DFT results

According to r²SCAN+rVV10, a-Ge17Sb11Te72 (remark: a learned potential made the glass; its conductivities tend to be high) has a Cahill–Pohl κ_min at 300 K of 0.23 W/(m·K), a Cahill–Pohl κ_min in the high-temperature limit of 0.23 W/(m·K), a longitudinal speed of sound of 2.18 km s⁻¹ and a transverse speed of sound of 1.17 km s⁻¹. According to r²SCAN+rVV10, a-(ZrO2)0.758(Nb2O5)0.242 (remark: a learned potential made the glass) has a Cahill–Pohl κ_min at 300 K of 1.0 W/(m·K), a Cahill–Pohl κ_min in the high-temperature limit of 1.2 W/(m·K), a longitudinal speed of sound of 5.55 km s⁻¹ and a transverse speed of sound of 2.95 km s⁻¹. According to r²SCAN+rVV10, a-(Ta2O5)0.89(La2O3)0.11 (remark: a learned potential made the glass) has a Cahill–Pohl κ_min at 300 K of 0.73 W/(m·K), a Cahill–Pohl κ_min in the high-temperature limit of 0.78 W/(m·K), a longitudinal speed of sound of 4.02 km s⁻¹ and a transverse speed of sound of 2.12 km s⁻¹. At the r²SCAN+rVV10 level, glassy niobium hafnium oxide (Nb0.54Hf0.46O2.27) (remark: a learned potential made the glass) shows a Cahill–Pohl κ_min at 300 K of 0.87 W/(m·K), a Cahill–Pohl κ_min in the high-temperature limit of 0.95 W/(m·K), a longitudinal speed of sound of 4.63 km s⁻¹ and a transverse speed of sound of 2.51 km s⁻¹. According to r²SCAN+rVV10, a-(SiO2)0.94(CaO)0.06 (remark: a learned potential made the glass) has a Cahill–Pohl κ_min at 300 K of 1.0 W/(m·K), a Cahill–Pohl κ_min in the high-temperature limit of 1.2 W/(m·K), a longitudinal speed of sound of 5.85 km s⁻¹ and a transverse speed of sound of 3.48 km s⁻¹. At the r²SCAN+rVV10 level, a-Sb31Se56S13 (remark: a learned potential made the glass; its conductivities tend to be high) shows a Cahill–Pohl κ_min at 300 K of 0.27 W/(m·K), a Cahill–Pohl κ_min in the high-temperature limit of 0.28 W/(m·K), a longitudinal speed of sound of 2.29 km s⁻¹ and a transverse speed of sound of 1.22 km s⁻¹. At the r²SCAN+rVV10 level, a-(HfO2)0.608(Nb2O5)0.139(La2O3)0.127(TiO2)0.127 (remark: a learned potential made the glass) shows a Cahill–Pohl κ_min at 300 K of 0.88 W/(m·K), a Cahill–Pohl κ_min in the high-temperature limit of 0.97 W/(m·K), a longitudinal speed of sound of 4.72 km s⁻¹ and a transverse speed of sound of 2.48 km s⁻¹. According to r²SCAN+rVV10, a-Al16.67P16.67O66.67 (at.%) (remark: a learned potential made the glass) has a Cahill–Pohl κ_min at 300 K of 1.1 W/(m·K), a Cahill–Pohl κ_min in the high-temperature limit of 1.2 W/(m·K), a longitudinal speed of sound of 5.84 km s⁻¹ and a transverse speed of sound of 3.42 km s⁻¹. According to r²SCAN+rVV10, amorphous Si52B24P17Zn7 oxide (remark: a learned potential made the glass) has a Cahill–Pohl κ_min at 300 K of 0.92 W/(m·K), a Cahill–Pohl κ_min in the high-temperature limit of 1.0 W/(m·K), a longitudinal speed of sound of 4.93 km s⁻¹ and a transverse speed of sound of 2.90 km s⁻¹. According to r²SCAN+rVV10, a-Ag25Te66Se9 (remark: a learned potential made the glass; its conductivities tend to be high) has a Cahill–Pohl κ_min at 300 K of 0.30 W/(m·K), a Cahill–Pohl κ_min in the high-temperature limit of 0.30 W/(m·K), a longitudinal speed of sound of 2.60 km s⁻¹ and a transverse speed of sound of 1.30 km s⁻¹. According to r²SCAN+rVV10, a-(HfO2)0.461(BaO)0.283(SiO2)0.209(Al2O3)0.047 (remark: a learned potential made the glass) has a Cahill–Pohl κ_min at 300 K of 0.75 W/(m·K), a Cahill–Pohl κ_min in the high-temperature limit of 0.81 W/(m·K), a longitudinal speed of sound of 4.29 km s⁻¹ and a transverse speed of sound of 2.26 km s⁻¹. At the r²SCAN+rVV10 level, a-Si7C53H40 (at.%, mass density 1.927 g cm⁻³) (remark: a learned potential made the glass) shows a Cahill–Pohl κ_min at 300 K of 1.8 W/(m·K), a Cahill–Pohl κ_min in the high-temperature limit of 2.6 W/(m·K), a longitudinal speed of sound of 8.69 km s⁻¹ and a transverse speed of sound of 4.74 km s⁻¹. According to r²SCAN+rVV10, a-Ge35Te15S50 (remark: a learned potential made the glass; its conductivities tend to be high) has a Cahill–Pohl κ_min at 300 K of 0.33 W/(m·K), a Cahill–Pohl κ_min in the high-temperature limit of 0.34 W/(m·K), a longitudinal speed of sound of 2.67 km s⁻¹ and a transverse speed of sound of 1.52 km s⁻¹. At the r²SCAN+rVV10 level, a-Ge35Si26Se39 (remark: a learned potential made the glass; its conductivities tend to be high) shows a Cahill–Pohl κ_min at 300 K of 0.47 W/(m·K), a Cahill–Pohl κ_min in the high-temperature limit of 0.49 W/(m·K), a longitudinal speed of sound of 3.54 km s⁻¹ and a transverse speed of sound of 2.03 km s⁻¹. At the r²SCAN+rVV10 level, amorphous As29Si22Ge19Se30 (remark: a learned potential made the glass; its conductivities tend to be high) shows a Cahill–Pohl κ_min at 300 K of 0.45 W/(m·K), a Cahill–Pohl κ_min in the high-temperature limit of 0.46 W/(m·K), a longitudinal speed of sound of 3.33 km s⁻¹ and a transverse speed of sound of 1.94 km s⁻¹. At the r²SCAN+rVV10 level, amorphous C64Si19B17 at 2.982 g/cm³ (remark: a learned potential made the glass) shows a Cahill–Pohl κ_min at 300 K of 1.8 W/(m·K), a Cahill–Pohl κ_min in the high-temperature limit of 3.6 W/(m·K), a longitudinal speed of sound of 12.2 km s⁻¹ and a transverse speed of sound of 7.07 km s⁻¹.